Within transition-state theory on r2SCAN+rVV10, the reaction Si-Si + H2S → Si-SH + H-Si of one molecule with one Si-Si bond in hydrogenated amorphous SiC with 42 atomic percent hydrogen (simulated as Si40C44H60) (at one 2.31 Å bond picked as typical, with the attacked Si bonded to 1 H, 2 C and 1 Si, and the leaving Si to 2 C and 2 Si at angles of 103°, 113° and 114° to the bond) (remark: not checked against measurements; the glass is a bond-switching model; other bonds change too; no tunnelling or back reaction) is found to have a lg A at 900 °C (prefactor A in s⁻¹, incl. ZPVE contribution) of 13.2.

The reaction Si-C + HCl → Si-Cl + H-C of one molecule with one Si-C bond in non-crystalline SiOCN with 11 atom % H (represented by Si40O40N18C10H14) (at one 1.98 Å bond picked for a low product, with the attacked Si bonded to 2 O, 1 N and 1 C, and the leaving C to 2 H and 2 Si at angles of 97°, 109° and 140° to the bond) was studied in transition-state theory on r2SCAN+rVV10 (remark: not checked against measurements; the glass is a bond-switching model; other bonds change too; no tunnelling or back reaction), where its lg A at 25 °C (prefactor A in s⁻¹, incl. ZPVE contribution) equals 12.9, its common logarithm of the rate constant in s⁻¹ at T = 400 °C, given a molecule neighboring the bond equals -1.5, its common logarithm of the rate per bond in s⁻¹ at sorption equilibrium with 1 bar of gas at 400 °C equals -4.0, its lg A at 400 °C (prefactor A in s⁻¹, incl. ZPVE contribution) equals 12.2, its common logarithm of the rate constant in s⁻¹ at T = 900 °C, given a molecule neighboring the bond equals 4.1 and its common logarithm of the rate per bond in s⁻¹ at sorption equilibrium with 1 bar of gas at 900 °C equals 0.2.

The reaction Si-Si + NH3 → Si-NH2 + H-Si of one molecule with one Si-Si bond in silicon-rich hydrogenated amorphous silicon nitride (SiN:H) with 13% H (modelled as Si52N56H16) (at one 2.36 Å bond picked as typical, with the attacked Si bonded to 1 H, 2 N and 1 Si, and the leaving Si to 3 N and 1 Si at angles of 104°, 107° and 116° to the bond) was studied in transition-state theory on r2SCAN+rVV10 (remark: not checked against measurements; the glass is a bond-switching model; no tunnelling or back reaction), where its lg A at 25 °C (prefactor A in s⁻¹, incl. ZPVE contribution) equals 15.4, its common logarithm of the rate constant in s⁻¹ at T = 400 °C, given a molecule neighboring the bond equals 4.2, its common logarithm of the rate per bond in s⁻¹ at sorption equilibrium with 1 bar of gas at 400 °C equals -12.2, its lg A at 400 °C (prefactor A in s⁻¹, incl. ZPVE contribution) equals 14.0, its common logarithm of the rate constant in s⁻¹ at T = 900 °C, given a molecule neighboring the bond equals 8.0 and its common logarithm of the rate per bond in s⁻¹ at sorption equilibrium with 1 bar of gas at 900 °C equals -4.9.

Within transition-state theory on r2SCAN+rVV10, the reaction Si-O + H2 → Si-H + H-O of one molecule with one Si-O bond in amorphous Si44O66 cell representing SiOₓ at x = 1.5 (at one 1.65 Å bond picked for a low product, with the attacked Si bonded to 2 O and 2 Si, and the leaving O to 2 Si at an angle of 153° to the bond) (remark: not checked against measurements; the glass is a bond-switching model; no tunnelling or back reaction) is found to have a lg A at 25 °C (prefactor A in s⁻¹, incl. ZPVE contribution) of 12.3, a common logarithm of the rate constant in s⁻¹ at T = 400 °C, given a molecule neighboring the bond of -3.0, a common logarithm of the rate per bond in s⁻¹ at sorption equilibrium with 1 bar of gas at 400 °C of -9.0, a lg A at 400 °C (prefactor A in s⁻¹, incl. ZPVE contribution) of 11.9, a common logarithm of the rate constant in s⁻¹ at T = 900 °C, given a molecule neighboring the bond of 3.2 and a common logarithm of the rate per bond in s⁻¹ at sorption equilibrium with 1 bar of gas at 900 °C of -2.3.

Within transition-state theory on r2SCAN+rVV10, the reaction Si-O + HCl → Si-Cl + H-O of one molecule with one Si-O bond in compacted amorphous SiO2 (at one 1.65 Å bond picked for a low product, with the attacked Si bonded to 4 O, and the leaving O to 2 Si at an angle of 123° to the bond) (remark: not checked against measurements; the glass is a bond-switching model; no tunnelling or back reaction) is found to have a lg A at 900 °C (prefactor A in s⁻¹, incl. ZPVE contribution) of 13.0.

Within transition-state theory on r2SCAN+rVV10, the reaction Ge-S + H2 → Ge-H + H-S of one molecule with one Ge-S bond in GeS2 glass (at one 2.33 Å bond picked for a low transition state, with the attacked Ge bonded to 4 S, and the leaving S to 3 Ge at angles of 76° and 81° to the bond) (remark: not checked against measurements; a learned potential made the glass; a higher saddle may lie on the way; no tunnelling or back reaction) is found to have a lg A at 25 °C (prefactor A in s⁻¹, incl. ZPVE contribution) of 9.8, a common logarithm of the rate constant in s⁻¹ at T = 400 °C, given a molecule neighboring the bond of 5.1, a common logarithm of the rate per bond in s⁻¹ at sorption equilibrium with 1 bar of gas at 400 °C of 1.9, a lg A at 400 °C (prefactor A in s⁻¹, incl. ZPVE contribution) of 9.8, a common logarithm of the rate constant in s⁻¹ at T = 900 °C, given a molecule neighboring the bond of 7.0 and a common logarithm of the rate per bond in s⁻¹ at sorption equilibrium with 1 bar of gas at 900 °C of 4.0.

Within transition-state theory on r2SCAN+rVV10, the reaction Si-Si + HBr → Si-Br + H-Si of one molecule with one Si-Si bond in amorphous Si40O70 cell representing SiOₓ at x = 1.75 (at one 2.35 Å bond picked as typical, with the attacked Si bonded to 3 O and 1 Si, and the leaving Si to 3 O and 1 Si at angles of 106°, 109° and 117° to the bond) (remark: not checked against measurements; the glass is a bond-switching model; other bonds change too; no tunnelling or back reaction) is found to have a lg A at 25 °C (prefactor A in s⁻¹, incl. ZPVE contribution) of 12.2, a common logarithm of the rate constant in s⁻¹ at T = 400 °C, given a molecule neighboring the bond of -2.1, a common logarithm of the rate per bond in s⁻¹ at sorption equilibrium with 1 bar of gas at 400 °C of -8.4, a lg A at 400 °C (prefactor A in s⁻¹, incl. ZPVE contribution) of 12.1, a common logarithm of the rate constant in s⁻¹ at T = 900 °C, given a molecule neighboring the bond of 3.9 and a common logarithm of the rate per bond in s⁻¹ at sorption equilibrium with 1 bar of gas at 900 °C of -2.5.

The reaction Si-O + HCl → Si-Cl + H-O of one molecule with one Si-O bond in Si4O5N2 glass (at one 1.61 Å bond picked as typical, with the attacked Si bonded to 2 O and 2 N, and the leaving O to 2 Si at an angle of 167° to the bond) was studied in transition-state theory on r2SCAN+rVV10 (remark: not checked against measurements; a learned potential made the glass; the highest of 2 saddles; a higher saddle may lie on the way; no tunnelling or back reaction), where its lg A at 25 °C (prefactor A in s⁻¹, incl. ZPVE contribution) equals 12.9, its common logarithm of the rate constant in s⁻¹ at T = 400 °C, given a molecule neighboring the bond equals 5.0, its common logarithm of the rate per bond in s⁻¹ at sorption equilibrium with 1 bar of gas at 400 °C equals -6.5, its lg A at 400 °C (prefactor A in s⁻¹, incl. ZPVE contribution) equals 12.6, its common logarithm of the rate constant in s⁻¹ at T = 900 °C, given a molecule neighboring the bond equals 8.1 and its common logarithm of the rate per bond in s⁻¹ at sorption equilibrium with 1 bar of gas at 900 °C equals -1.5.